{"formula": "Mg6SeSTe4", "sg": "C222, no. 21", "xc": "PBE+D3(BJ)", "electron effective mass [m_0]": 0.21}
{"formula": "TiSi3C4", "sg": "P3m1, no. 156", "xc": "PBEsol", "electron effective mass [m_0]": 0.44}
{"formula": "ferroelectric lithium metaniobate", "sg": "R3c, no. 161", "xc": "LDA+U", "remark": "doubtful", "electron effective mass [m_0]": 1.26}
{"formula": "ordered Sn0.1Si0.4Ge0.5", "sg": "I-4, no. 82", "case": "+0.8% axial strain in the [001] direction", "xc": "r2SCAN", "electron effective mass [m_0]": 0.26}